## originally bare (010) face of alpha-MoO3 with 7.0 oxygen atoms removed per square nanometer and 2 F put in place of each, reaction O(surface) + F2(g) → 2 F(surface) + 1/2 O2(g), 1.29 nm² surface cell
HSE06//r2SCAN+rVV10 results
remark: not checked against measurements; a rebuilt layer, which a real surface needn't reach; the slab may be too thin
avg. reaction energy, zero to current coverage: -3.64 eV

## Ge(111), with one H on each top Ge atom, etch step (*Ge)SiHF2 + HCl(g) → *GeH + SiHClF2(g) (HCl breaking the last Si-Ge back bond), 1.25 nm² cell
transition-state theory on HSE06-D3(BJ)//r2SCAN+rVV10 with a ωB97M-V cluster correction results
remark: r2SCAN+rVV10 missed its lab check on barriers
common logarithm of the rate in s⁻¹ per empty site for crossing the barrier from the gas at 1 Torr and 25 °C: -20.4
common logarithm of the rate in s⁻¹ per empty site for crossing the barrier from the gas at 1 Torr and 250 °C: -10.7
common logarithm of the rate in s⁻¹ per empty site for crossing the barrier from the gas at 1 Torr and 600 °C: -5.4
log10 of the rate constant in s⁻¹ for passage from the adsorbed state through the TS at 25 °C: -14.2
log10 of the rate constant in s⁻¹ for passage from the adsorbed state through the TS at 250 °C: -3.4

## clean RuAl(110), Si atom (bonded to 4 C) of intact adsorbed SiMe4, at a coverage of 1.00/nm²
r2SCAN ΔSCF on r2SCAN+rVV10 geometries results
remark: not checked against measurements
initial-state part of the Si 2p3/2 shift (relative to Si bonded to 4 C in gaseous SiMe4, after adding the adsorbate-free surface's work function): 1.00 eV

## HfSi2 (Cmcm), interstitial Si
PBEsol + transition-state theory with r2SCAN vibrations results
remark: the same calculation in r2SCAN missed its lab check on diffusion in compounds
log₁₀ of the defect's own diffusivity parallel to b (cm²/s, not multiplied by defect concentration) at 300 °C: -12.1